GaSbO4 [P-421m] by r²SCAN+rVV10 => ρ 6.61 g/cc, crystal binding energy relative to isolated atoms 4.74 eV per atom [lab value: GaSbO4 (rutile, P42/mnm): density 6.54 g/cm³]